{"compound": "cubic Au₃CsF₁₂Na₄", "space_group": "#204", "method": "r2SCAN", "field gradient's asymmetry (Au)": 0.61, "quadrupole coupling size (Au) [MHz]": 60.0, "highest NQR line (Au) [MHz]": 31.8}
{"compound": "orthorhombic YGe₃(010)/α-MoB(001)", "method": "r2SCAN+rVV10", "remark": "the work of separation and contact potential missed their lab checks", "work of separation [J/m²]": 2.78, "contact potential [eV]": 0.30}
{"compound": "hexagonal CuGeSe₇Y₃", "space_group": "#173", "method": "r2SCAN + SOC", "undoped Seebeck coefficient (600 K) [μV/K]": -493}
{"compound": "monoclinic mercury(II) hydroxide nitrate (Hg(NO₃)(OH))", "space_group": "#14", "method": "r2SCAN+rVV10", "quadrupole coupling size (N) [MHz]": 0.153, "highest NQR line (N) [MHz]": 0.126}
{"compound": "V7Co", "space_group": "I4/mmm", "method": "r2SCAN", "bulk modulus [GPa]": 189}
{"compound": "tetragonal Hf₂Ir₂Sn", "space_group": "#127", "method": "r2SCAN", "field gradient Vzz (Ir) [×10²¹ V/m²]": -15.2, "field gradient's asymmetry (Ir)": 0.37}
{"compound": "tetragonal AgAlO₄Si", "space_group": "#82", "method": "r2SCAN", "remark": "signs depend on the cell's orientation", "second-harmonic coefficient (d14) [pm/V]": 0.00}
{"compound": "PtAgAu", "space_group": "P3m1", "method": "r2SCAN", "field gradient Vzz (Pt) [×10²¹ V/m²]": -2.60, "field gradient's asymmetry (Pt)": 0.00, "field gradient Vzz (Au) [×10²¹ V/m²]": 1.26, "field gradient's asymmetry (Au)": 0.00}